Ca$_{2}$NiCoN$_{2}$ (P4$_{2}$/mnm) | PBEsol | bulk modulus B$_{0}$: 118 GPa
KCO3 (P21212) | r2SCAN | bulk modulus B$_{0}$: 27 GPa